DFT results

Task: estimate the SevenNet-0 (machine-learned potential) result for MgCd$_{4}$HgSe$_{3}$S$_{3}$ in No. 8.
Answer: Hill shear modulus 14.41 GPa, aggregate Young's modulus Y (VRH) 39.19 GPa, frequency of the highest optical mode at Γ in the computed cell 288.2 cm-1, E$_{mix}$ (ref. MgCd$_{4}$HgSe$_{6}$ and MgCd$_{4}$HgS$_{6}$, both Cm) 7.724 meV per atom, Voigt-Reuss-Hill Poisson ratio ν$_{VRH}$ 0.360 and polycrystalline longitudinal sound velocity 3.620 km s⁻¹

Q: What does PET-MAD-S 1.6 (machine-learned potential) give for ordered In$_{0.8}$Al$_{0.1}$Ga$_{0.1}$As in No. 6?
A: The Hill shear modulus is 26.70 GPa, the aggregate Young's modulus Y (VRH) is 69.32 GPa, the frequency of the highest optical mode at Γ in the computed cell is 348.5 cm-1 and the E$_{mix}$ (ref. In$_{4}$GaAs$_{5}$ and In$_{4}$AlAs$_{5}$, both R3m) is 0.562 meV per atom.

Task: estimate the SevenNet-l3i5 (machine-learned potential) result for Mg$_{2}$SnZnO$_{4}$ in No. 65.
Answer: Hill shear modulus 33.70 GPa, aggregate Young's modulus Y (VRH) 93.53 GPa, frequency of the highest optical mode at Γ in the computed cell 490.3 cm-1, Voigt-Reuss-Hill Poisson ratio ν$_{VRH}$ 0.388, polycrystalline longitudinal sound velocity 5.917 km s⁻¹ and shear sound speed (polycrystalline) 2.534 km s⁻¹

Q: What does SevenNet-0 (machine-learned potential) give for ordered Na$_{0.5}$Li$_{0.5}$Ta$_{0.5}$Nb$_{0.5}$O$_{3}$ in No. 146?
A: The Hill shear modulus is 49.65 GPa, the aggregate Young's modulus Y (VRH) is 126.3 GPa, the elastic tensor component C$_{11}$ is 163.5 GPa, the elastic tensor component C$_{12}$ is 45.95 GPa, the elastic tensor component C$_{13}$ is 56.68 GPa and the elastic tensor component C$_{33}$ is 186.3 GPa.

Q: What does MACE-MPA-0 (machine-learned potential) give for CuSn$_{4}$ in No. 68?
A: The Hill shear modulus is 9.44 GPa, the aggregate Young's modulus Y (VRH) is 26.62 GPa, the Voigt-Reuss-Hill Poisson ratio ν$_{VRH}$ is 0.409, the polycrystalline longitudinal sound velocity is 2.914 km s⁻¹, the shear sound speed (polycrystalline) is 1.141 km s⁻¹ and the Θ$_{D}$ (elastic) is 132.3 K.

Task: estimate the PET-OMAD-S (machine-learned potential) result for ordered Ta$_{0.5}$Nb$_{0.5}$N in No. 187.
Answer: Hill shear modulus 180.1 GPa, aggregate Young's modulus Y (VRH) 451.6 GPa, elastic tensor component C$_{11}$ 527.3 GPa, elastic tensor component C$_{12}$ 202.3 GPa, elastic tensor component C$_{13}$ 187.8 GPa and elastic tensor component C$_{33}$ 538.5 GPa

Q: What does PET-MAD-S 1.6 (machine-learned potential) give for ordered In$_{0.75}$Ga$_{0.25}$P$_{0.5}$Sb$_{0.5}$ in No. 42?
A: The Hill shear modulus is 27.23 GPa, the aggregate Young's modulus Y (VRH) is 69.99 GPa, the frequency of the highest optical mode at Γ in the computed cell is 304.4 cm-1, the E$_{mix}$ (ref. In$_{2}$PSb and Ga$_{2}$PSb, both P$\bar{4}$m2) is 8.377 meV per atom, the Voigt-Reuss-Hill Poisson ratio ν$_{VRH}$ is 0.285 and the empirical-model Hv is 4.112 GPa.

Q: What does PET-OMat-S (machine-learned potential) give for ordered In$_{0.5}$Ga$_{0.5}$N in No. 31?
A: The Hill shear modulus is 76.00 GPa and the aggregate Young's modulus Y (VRH) is 192.6 GPa.

Q: What does SevenNet-0 (machine-learned potential) give for ordered CuIn$_{0.5}$Al$_{0.5}$O$_{2}$ in No. 12?
A: The Hill shear modulus is 46.89 GPa, the aggregate Young's modulus Y (VRH) is 126.5 GPa and the Voigt-Reuss-Hill Poisson ratio ν$_{VRH}$ is 0.349.

Q: What does DFT-PBEsol give for ordered Mg$_{0.5}$Zn$_{1.5}$Sn$_{0.5}$Si$_{0.5}$O$_{4}$ in No. 160?
A: The Hill shear modulus is 54.18 GPa, the aggregate Young's modulus Y (VRH) is 147.0 GPa, the frequency of the highest optical mode at Γ in the computed cell is 755.9 cm-1, the E$_{mix}$ (ref. Mg$_{4}$SnSiO$_{8}$ and Zn$_{4}$SnSiO$_{8}$, both F$\bar{4}$3m) is -3.469 meV per atom, the Voigt-Reuss-Hill Poisson ratio ν$_{VRH}$ is 0.356 and the polycrystalline longitudinal sound velocity is 6.612 km s⁻¹.

Q: What does DFT-PBEsol give for SnSi$_{6}$Ge$_{7}$ in No. 5?
A: The Hill shear modulus is 52.74 GPa and the aggregate Young's modulus Y (VRH) is 128.5 GPa.

Q: What does MACE-MPA-0 (machine-learned potential) give for La$_{2}$YAlO$_{6}$ in No. 148?
A: The Hill shear modulus is 51.35 GPa, the aggregate Young's modulus Y (VRH) is 137.9 GPa, the elastic tensor component C$_{11}$ is 258.5 GPa, the elastic tensor component C$_{12}$ is 113.3 GPa, the elastic tensor component C$_{13}$ is 82.86 GPa and the elastic tensor component C$_{33}$ is 248.5 GPa.

Q: What does DFT-PBE give for ordered RuGe$_{0.5}$Si$_{0.5}$ in No. 4?
A: The Hill shear modulus is 90.10 GPa and the aggregate Young's modulus Y (VRH) is 233.0 GPa.

Q: What does PET-OMAD-S (machine-learned potential) give for ordered Sn$_{0.5}$Ge$_{0.5}$C in No. 160?
A: The Hill shear modulus is 98.77 GPa and the aggregate Young's modulus Y (VRH) is 242.3 GPa.

Task: estimate the MACE-MPA-0 (machine-learned potential) result for AlIn3Sb3N in R3m.
Answer: Hill shear modulus 16.08 GPa, aggregate Young's modulus Y (VRH) 43.69 GPa, frequency of the highest optical mode at Γ in the computed cell 550.4 cm-1, E$_{mix}$ (ref. In$_{4}$Sb$_{3}$N and Al$_{4}$Sb$_{3}$N, both P$\bar{4}$3m) -15.26 meV per atom, Voigt-Reuss-Hill Poisson ratio ν$_{VRH}$ 0.358 and polycrystalline longitudinal sound velocity 3.618 km s⁻¹

Task: estimate the PET-MAD-S 1.6+D3(BJ) (machine-learned potential) result for In2Al3As5 in R3m.
Answer: Hill shear modulus 33.02 GPa, aggregate Young's modulus Y (VRH) 84.67 GPa, elastic tensor component C$_{11}$ 114.1 GPa, elastic tensor component C$_{12}$ 42.81 GPa, elastic tensor component C$_{13}$ 35.15 GPa and elastic tensor component C$_{33}$ 129.0 GPa